DFT results

pristine (110) face of NiAl, ordered monolayer of the phosphonic acid C11H25O3P (R-PO(OH)2 → RPO3H* + ½ H2, R = undecyl) by rev-vdW-DF2 (remark: not checked against measurements; a small difference, which magnifies errors) -> differential reaction energy per molecule from 3.46 to 4.33 molecules/nm² (negative = favorable) -3.7 eV
α-aluminum(III) oxide (#167), nearest-neighbor Ca(Al)–Hf(Al) pair, charge +2, spin 1, about C1 symmetry, nucleus: O with 4 Al at 1.88 to 2.16 Å and 1 O at 2.13 Å, 7.15 Å from the atom with the most spin by r2SCAN on HSE06 geometries -> CQ(¹⁷O) -7.16 MHz, N↑ − N↓ in the atom's Voronoi cell 0.434 electrons
GeH₂F-SiH₃ + HO₂⁻ reaction in aqueous solution (Ge–Si bond oxidation, SiGe cluster model), 3 more waters included explicitly, 1 mol dm⁻³ etchant, oxidation proceeds stepwise by r2SCAN-D4/SMD//B3LYP-D4 (remark: this method missed its lab check; no saddle was found, so a constrained structure stands in for it) -> ΔG(TS3, Ge–Si cleavage) vs. separated reactants at 25 °C 6.0 kJ mol⁻¹
substitution of Si by Ni at the coherent interface formed by C54 TiSi₂(001) and the O-terminated (0001) surface of α-quartz SiO₂, on Si site 1.3 Å from the interface plane, solute coverage 1 atom/0.59 nm², coincidence of 1:1 surface cells, twist angle 0.1°, in-plane strain in SiO₂ of -2.9% and -3.4%, axes ordered a < b < c by r2SCAN (remark: not checked against measurements; an idealized interface, with no sites tried inside the SiO2) -> segregation energy relative to a substitutional site in bulk TiSi₂ (negative = favorable segregation) -1.36 eV
amorphous In-Ga-Zn oxide (In:Ga:Zn = 3:2:1), Ga atom (bonded to 5 O; 3.13 Å from the defect) at an O vacancy holding one H (charge +1; as H on metal; the missing O was bonded to 1 In, 1 Ga and 1 Zn; nearest metals Ga at 1.8 Å, Zn at 1.9 Å, In at 2.3 Å, Ga at 3.2 Å and Ga at 3.5 Å) by r2SCAN (remark: such values missed their lab check; a learned potential made the glass) -> ⁷¹Ga quadrupolar coupling constant C_Q -23.2 MHz, quadrupolar asymmetry parameter ηQ 0.73
amorphous Ga-Zn oxide (Ga:Zn = 2:1), Ga atom (neighbours O at 1.83, 1.84, 1.88 and 1.92 Å; nearest metal Ga at 3.09 Å; 2.63 Å from the defect) at an O vacancy (charge +2; the missing O was bonded to 2 Ga and 1 Zn; nearest metals Ga at 2.3 Å, Ga at 2.5 Å, Ga at 2.6 Å, Zn at 3.1 Å and Ga at 3.4 Å) by r2SCAN (remark: such values missed their lab check; a learned potential made the glass) -> ⁷¹Ga quadrupolar coupling constant C_Q -18.6 MHz, quadrupolar asymmetry parameter ηQ 0.26
Ta₅N₆ (#193), bound F–vacancy pair, with the vacancy on the N site, by PBEsol on rescaled r2SCAN geometries (remark: not checked against measurements; the real crystal is probably full of vacancies, unlike this ideal one) -> log10 of the vacancy concentration per host atom required to trap 50% of the F at 100 °C -41.5, log10 of the vacancy concentration per host atom required to trap 50% of the F at 400 °C -23.3, log10 of the vacancy concentration per host atom required to trap 50% of the F at 800 °C -14.8
clean Co(0001), ordered monolayer of the sulfonic acid C6H6O3S (R-SO3H → RSO3* + ½ H2, R = phenyl), surface density 3.17 molecules per nm², 1 in each cell by BEEF-vdW on rev-vdW-DF2 geometries (remark: this kind of calculation missed its lab check; such changes were mostly too negative) -> work function difference (coated minus uncoated) -0.42 eV